Computed values

We ran hybrid DFT (HSE06) on polar orthorhombic (Pca21) Hf0.75Zr0.25O2 with Ge on 6.25% of the cation sites (cell and ions relaxed to zero stress, single Hf23Zr7Ge2O64 SQS cell, single-domain state, 1 along the long axis, 3 along P measured from the fluorite phase) (remark: not checked against measurements) and found that its elastic constant C44 is 88 GPa, its elastic constant C55 is 49 GPa and its elastic constant C66 is 102 GPa.
When GaMe3 adsorbed on bare monoclinic WO3(001) (coverage 0.92 per nm², reacted: split into GaC2H6 (on O) and CH3 (on O), 1 Ga-C bond opened) is calculated with r2SCAN+rVV10 (remark: not checked against measurements; electrons probably enter the slab's conduction band, so it's sensitive to the cell and method; other products may be lower), the adsorption energy with surface reaction, referenced to the gas-phase molecule (exothermic negative) is -1.79 eV.
We ran HISS on Se on Si's site next to Te on Si's site in diamond cubic Si (Fd-3m) (net spin 1 μB at charge +1 and 0 μB at charge 0) (remark: depends on the cell's size; such values missed their lab check) and found that its reorganization energy in charge state +1, from the optimized geometry of charge state 0 is 0.01 eV, its Huang–Rhys factor for lattice relaxation after the charge-state change 0 → +1, evaluated in charge state +1 is 0.74, its accepting-mode phonon energy ħΩ for charge state +1, along the +1/0 configuration coordinate is 17 meV, its reorganization energy in charge state 0, from the optimized geometry of charge state +1 is 0.01 eV, its Huang–Rhys factor for lattice relaxation after the charge-state change +1 → 0, evaluated in charge state 0 is 0.72 and its accepting-mode phonon energy ħΩ for charge state 0, along the +1/0 configuration coordinate is 16 meV.
We ran DFT (r2SCAN) on a Cd atom occupying a N lattice site in dititanium nitride (P42/mnm, No. 136) (remark: not checked against measurements) and found that its solution energy of Cd relative to bulk Cd and N2 is 9.85 eV.
When (Ca, Hf) co-substituted perovskite SrTiO3 (6 Ca on Sr sites and 6 Hf on Ti sites per 8 formula units) (one stress-free quasi-random supercell, space group: P1, pseudocubic axes: a ≤ b ≤ c, single domain, temperature: 0 K, strain: fixed) is calculated with r2SCAN+rVV10 with PBEsol's Born charges and ε∞ (remark: not checked against measurements; the perovskite cell's tilts and polarity may come from its cation order; the cell is polar, so this may be a frozen ferroelectric's response; omits the quantum motion that keeps real SrTiO3 non-polar), the εr along a between E = −1 and +1 MV/cm is 45.1, the electric-field-induced polarisation at 1 MV/cm along the stiffer of the ±a directions is 3.80 μC/cm², the volumetric energy density on charging to 1 MV cm⁻¹ in the dielectrically stiffer sense along a is 1.88 J/cm³, the induced polarization along the a axis at 1 MV/cm for the softer field polarity is 4.01 μC/cm² and the energy storage density at 1 MV/cm along the a axis, in the softer sense is 2.01 J/cm³.
We ran PBEsol on r2SCAN geometries on La migration by the vacancy mechanism in NbC (Fm-3m) (on Nb's site, paired with a vacancy of Nb) (remark: not checked against measurements; the ideal crystal is unstable in this method; may not be converged with the cell's size; the host rearranges differently round the pair and the lone vacancy; in the lowest pair an atom of C has filled the Nb vacancy and left its own site empty) and found that its Eb(solute–vacancy), with Eb > 0 for attraction is 1.20 eV.
When the reaction O-AlMeCl* + O → O-AlCl(CH2)* + OH (hydrogen abstraction by a radical; following O-H* + AlMe2Cl → O-AlMeCl* + CH4; the grafted Al is bonded to one O and two OH of the surface) on hydroxylated Al2O3(0001) of the α phase, with 15.3 bridging OH groups per nm² (simulation box cross-sectional area: 1.37 nm2) is calculated with rev-vdW-DF2//r2SCAN+rVV10 (remark: not checked against measurements), the ΔE_rxn (separated reactants → separated products) is -0.31 eV, the relative energy of the adsorbed product state before desorption (separated reactants = 0) is -1.20 eV and the energy change on desorption of the product molecule (adsorbed → gas) is 0.89 eV.
When bare ZrO2(001) (monoclinic, rearranged, 2.8 O replaced per nm², 2 Br added per O removed) (periodic surface cell, 1.07 nm² in area) is calculated with r2SCAN+rVV10 (remark: a rebuilt layer, which a real surface needn't reach), the mean Bader charge of added Br bonded to 2 Zr is -0.64 e and the d(Br-Zr), mean for added Br bonded to 2 Zr is 2.763 Å.
When a Ga atom (bonded to 4 O; to 5 O without the defect; 2.49 Å from the defect) at an O vacancy (charge +2; the missing O was bonded to 4 Ga; nearest metals Ga at 2.0 Å, Ga at 2.1 Å, Ga at 2.5 Å, Ga at 2.7 Å and Ga at 3.1 Å) in glassy Ga2O3 is calculated with LAK on r2SCAN geometries (remark: such values missed their lab check; a learned potential made the glass), the quadrupole interaction constant C_Q of the ⁷¹Ga nucleus is 13.9 MHz.
When the product complex for the gas-phase protonolysis reaction NbH3Cl2 + H2 → NbH4Cl + HCl (calculated as a singlet) is calculated with PBE0-D3(BJ)//ωB97X-D3(BJ) (remark: not checked against measurements), the relative enthalpy at 298 K (vs. separated reactants) is 145.6 kJ/mol.
When a C atom occupying an O lattice site paired with a Mg atom occupying a Hf lattice site in monoclinic hafnium oxide (P21/c, No. 14) (charge 0, spin 1, on the O site with 3 Hf at a mean 2.08 Å, about C1 symmetry, nucleus: O with 3 Hf at 2.02 to 2.11 Å, 2.73 Å from the atom with the most spin) is calculated with hybrid DFT (HSE06) (remark: the ground state is unsure; the sign means little, as η is near 1), the ¹⁷O quadrupole coupling constant is -0.83 MHz and the EFG asymmetry (Vxx − Vyy)/Vzz is 0.93.
When HF/H3O⁺-mediated Hf–O bond cleavage in Hf(OH)3–OZr(OH)3 in water, a cluster model of doped or mixed HfO2 (microsolvated by 3 additional H2O, c(preassociated etchant) = 1 mol/L, entering ligand first adds to the metal center) is calculated with r2SCAN-D4/SMD//B3LYP-D4 (remark: this method missed its lab check; includes the metal's uptake of water; the metal may hold too few waters; forms with a further bridge, which can be much lower, were left out), the G_rel of the reactant complex (RC) at 25 °C, with the infinitely separated reactants set to zero is -141.6 kJ/mol and the free energy at 25 °C of the second activated complex (2 hydrogen transfers) relative to the sum of the individual reactant free energies is -141.4 kJ/mol.
When a Hf atom occupying an Al lattice site paired with a Ti atom occupying an Al lattice site in wurtzite aluminum nitride (P63mc, No. 186) (charge 0, spin 1, about C1 symmetry, nucleus: Al with 4 N at 1.82 to 1.90 Å, 3.23 Å from the atom with the most spin) is calculated with DD-PBE0 on HSE06 geometries (remark: the isotropic part lacks core polarization), the a_iso(²⁷Al) is 21.5 MHz and the ²⁷Al dipolar hyperfine coupling b (A∥ = a_iso + 2b) is 1.30 MHz.
When the decomposition of surface-bound CH3CH2OH to surface-bound CH2CH2OH and H on Ru(0001) with 2.9 coadsorbed CH2CHCH2 per nm² (slab area 1.02 × 10⁻¹⁴ cm² per cell) is calculated with rev-vdW-DF2 (remark: not checked against measurements), the reaction energy with each species adsorbed separately is -0.17 eV.
When an In atom (bonded to 6 O; 2.81 Å from the defect) at interstitial H (charge +1; as a hydroxyl; nearest metals In at 2.6 Å, Ga at 2.7 Å, In at 2.7 Å, In at 2.8 Å and In at 2.8 Å) in amorphous oxide with a metal composition of In:Ga:Zn = 3:1:1 is calculated with DFT (r2SCAN) (remark: not checked against measurements; a learned potential made the glass; without the cell's charged background, about 0.2 eV higher per unit of positive charge; with the core hole its sign may differ), the In 1s XPS binding energy shift (initial-state approximation) referenced to the mean of all In sites in the defect-free film is 0.17 eV and the initial-state In 1s core-level binding energy shift relative to the same atom in the defect-free structure is 0.28 eV.
We ran r2SCAN+rVV10 on the reaction La-O + HBr → La-Br + H-O of one molecule with one La-O bond in La2O3 with an amorphous structure (one typical site with d(La–O) = 2.46 Å, CN(attacked La) = 7 O, CN(leaving O) = 4 La, ∠La–O–La = 104°, 106° and 135° to this bond) (remark: a learned potential made the glass) and found that its calculated supercell bandgap at the Γ point prior to insertion of the molecule is 3.71 eV.
We ran PBEsol on HSE06 geometries on a Co atom occupying a Mg lattice site in periclase (magnesium oxide) (charge 0, spin 3/2, about D2h symmetry, nucleus: Mg with 6 O at 2.09 to 2.10 Å, 4.21 Å from the atom with the most spin, mean of 6 alike) (remark: a mean over unlike nuclei or directions; another electronic state than HSE06's; the isotropic part lacks core polarization) and found that its ²⁵Mg isotropic hyperfine coupling constant is -0.84 MHz and its axial component b of the ²⁵Mg hyperfine tensor (A∥ = A_iso + 2b) is -0.13 MHz.
When an O atom (bonded to 3 Al at 1.74 to 1.83 Å; 3.4 Å from the defect's centre; 1.4 Å into the amorphous Al2O3 from the interface at the N face (000-1) of GaN) at an N dangling bond (backed by three Ga) with O in place of the N (charge 0; 1.2 Å into the GaN from the interface at the N face (000-1) of GaN) in a stack of Al2O3/GaN(0001) stack is calculated with PBEsol ΔSCF on HSE06 geometries (remark: atoms' shifts narrowly missed their lab check; one small model of the interface; the glass has partly ordered), the core-level shift (CLS) of O 1s from its mean binding energy inside the pristine (defect-free) amorphous Al2O3 is -0.09 eV, the O 1s core-level shift in the initial-state approximation, relative to the average for atoms inside the amorphous Al2O3 in the absence of the defect is 0.04 eV and the total minus initial-state O 1s BE shift, both measured from the mean line inside the amorphous Al2O3 with the defect absent is -0.13 eV.
When an O atom (of a hydroxyl; neighbours Zn at 1.96 Å (which has 4 O), In at 2.13 Å (5 O); H at 0.966 Å; 0.97 Å from the defect) at interstitial H (charge +1; as a hydroxyl; nearest metals Zn at 2.5 Å, In at 2.7 Å, Ga at 3.2 Å, Ga at 3.4 Å and Zn at 3.5 Å) in low-density amorphous InGaZnO4 (5.24 g/cm³) is calculated with r2SCAN with half a core hole (remark: such values missed their lab check; a learned potential made the glass), the O K-edge absorption onset shift relative to the same atom without the defect is 2.46 eV and the O K-edge NEXAFS centroid shift referenced to the same atom without the defect is 1.43 eV.
We ran binary-encounter-Bethe (BEB) theory on G0W0 levels//ωB97X-D3(BJ) on gaseous MoS (name: molybdenum monosulfide) (remark: not checked against measurements) and found that its peak electron-impact total ionization cross section (TICS) is 11.3 Å² and its electron energy at the ionization cross section maximum is 57 eV.
When a regular interfacial Si-N bond at polar 4H-SiC faces covered by nitrided SiO2 (1.2 Å into the 4H-SiC from interface 2, the C face, (000-1), of 4H-SiC against nitrided SiO2, total charge 0, reaction: Si-N + H2 → Si-H + H-N) is calculated with r2SCAN+rVV10 + transition-state theory with a kT/h prefactor (remark: one path at one site in one model; not checked against measurements), the decadic logarithm of the forward rate constant in 1/s, corrected for zero-point energy, at 125 °C is -10.5, the decadic logarithm of the forward rate constant in 1/s, corrected for zero-point energy, at 400 °C is -0.7, the log10(k_rev/s⁻¹) with zero-point energy correction at 125 °C is 6.3 and the log10(k_rev/s⁻¹) with zero-point energy correction at 400 °C is 9.2.
We ran a mean-field microkinetic model on optB88-vdW//rev-vdW-DF2 (worse than guessing on published processes) on thermal atomic layer deposition of Co on Co(0001) using cyclopentadienylcobalt dicarbonyl followed by O3 (doses: 10 Pa for 2 s then 100 Pa for 10 s, with 5 s purges) (remark: this model missed its lab check; the growth of metal is probably false, as such processes give oxides; the model has no sink for the precursor's carbon, so any that stays limits growth) and found that its low-temperature edge of the ALD window for temperatures scanned from 50 to 400 °C is 350 °C.
We ran r2SCAN+rVV10 on the band of the O-H stretch of hydrogen-bonded OH bonded to Si (2 modes per cell) at the reacting site before the step O-Hf(C5H5)(OH)2* + H2O → O-Hf(OH)3* + CpH (earlier: HfCp(NMe2)3 binds at O-H and loses NMe2 as HNMe2, then H2O replaces the grafted group's NMe2 with OH, releasing HNMe2 (twice)) on α-cristobalite SiO2(101) with 4.9 single silanols per nm² (1.6 nm² cell) (remark: such values missed their lab check in r2SCAN+rVV10; rough for a hydrogen-bonded group) and found that its ν_anh (Morse estimate) is 3114 1/cm.
We ran DFT (r2SCAN) on a Ga atom (bonded to 4 O; to 5 O without the defect; 2.40 Å from the defect) at an O vacancy (charge 0; the missing O was bonded to 1 In and 2 Ga; nearest metals Ga at 1.7 Å, In at 1.8 Å, Ga at 2.4 Å, Ga at 3.4 Å and Ga at 3.4 Å) in amorphous In-Ga oxide (In:Ga = 1:2) (remark: such values missed their lab check; a learned potential made the glass; it may ionize in a larger cell; the sign means little, as η is near 1) and found that its quadrupole interaction constant C_Q of the ⁷¹Ga nucleus is -23.8 MHz and its electric-field-gradient (EFG) asymmetry η is 0.99.